InSbTe<sub>3</sub> (Immm, #71), 4 GPa; PBE; atomic volume 29.6 Å³/atom